Simulation summary

ωB97M-V without VV10//ωB97X-D3(BJ) run on gaseous LaH(NMe2)2, name: bis(dimethylamido)hydridolanthanum (remark: not checked against measurements) finished: mean static electronic polarizability volume α′ = 19.2 Å3
ωB97M-V without VV10//ωB97X-D3(BJ) run on gaseous VCl3(OtBu), name: (tert-butoxo)trichlorovanadium (remark: not checked against measurements) finished: mean static electronic polarizability volume α′ = 20.2 Å3
ωB97M-V without VV10//ωB97X-D3(BJ) run on gaseous Ti(NMe2)3(O2CH), name: tris(dimethylamido)(formato)titanium (remark: not checked against measurements) finished: mean static electronic polarizability volume α′ = 24.3 Å3
ωB97M-V without VV10//ωB97X-D3(BJ) run on gaseous Sc(OEt)3, name: triethoxoscandium (remark: not checked against measurements) finished: mean static electronic polarizability volume α′ = 18.8 Å3
ωB97M-V without VV10//ωB97X-D3(BJ) run on gaseous ScEt3, name: triethylscandium (remark: not checked against measurements) finished: mean static electronic polarizability volume α′ = 17.1 Å3